First-principles data

Q: What does PET-MAD-S 1.6+D3(BJ) (machine-learned potential) give for rhombohedral MgZn3SeTe3 (space group R3m, rhombohedral)?
A: The bulk modulus is 49 GPa.

Q: What does MACE-MPA-0 (machine-learned potential) give for rhombohedral Zr2Ta3Ir (space group R-3m, rhombohedral)?
A: The bulk modulus is 158 GPa.

Task: estimate the MACE-MPA-0 (machine-learned potential) result for Zn5S3Te2 (space group C2).
Answer: bulk modulus 55 GPa

Task: estimate the MACE-MPA-0 (machine-learned potential) result for FeGa2S4 (space group P-42m) (remark: not the ground state).
Answer: bulk modulus 46 GPa